{"compound": "amorphous gallium zinc oxide with an atomic Ga:Zn ratio of 1:1", "system": "Ga atom (neighbours O at 1.83, 1.85, 1.86 and 1.88 Å; nearest metal Ga at 3.02 Å; 4.72 Å from the defect) at an O vacancy holding one H (charge 0; as H on metal; the missing O was bonded to 2 Ga and 2 Zn; nearest metals Zn at 1.8 Å, Ga at 2.1 Å, Zn at 2.6 Å, Ga at 2.8 Å and Zn at 3.1 Å)", "method": "HSE06 on r²SCAN geometries", "remark": "not checked against measurements; a learned potential made the glass; it may ionize in a larger cell; this method's Ga and In couplings were 30 to 70% too small in two measured radicals; the isotropic part lacks core polarization; this form is never the stable one in HSE06", "⁶⁹Ga isotropic hyperfine coupling constant [MHz]": 107, "principal ⁶⁹Ga hyperfine coupling constant of smallest magnitude [MHz]": 104, "principal value of A(⁶⁹Ga) with the second-largest magnitude [MHz]": 105, "largest-magnitude principal value of the ⁶⁹Ga hyperfine tensor [MHz]": 111}
{"compound": "amorphous Ga2O3", "system": "Ga atom (neighbours O at 1.79, 1.86, 1.90 and 1.91 Å; nearest metal Ga at 3.10 Å; 6.5 Å from the defect) at an O vacancy holding one H (charge 0; as H on metal; the missing O was bonded to 3 Ga; nearest metals Ga at 1.5 Å, Ga at 2.0 Å, Ga at 3.0 Å, Ga at 3.2 Å and Ga at 3.3 Å)", "method": "HSE06 on r²SCAN geometries", "remark": "not checked against measurements; a learned potential made the glass; this method's Ga and In couplings were 30 to 70% too small in two measured radicals; the isotropic part lacks core polarization; this form is never the stable one in HSE06", "⁶⁹Ga isotropic hyperfine coupling constant [MHz]": 172, "principal ⁶⁹Ga hyperfine coupling constant of smallest magnitude [MHz]": 165, "principal value of A(⁶⁹Ga) with the second-largest magnitude [MHz]": 166, "largest-magnitude principal value of the ⁶⁹Ga hyperfine tensor [MHz]": 185}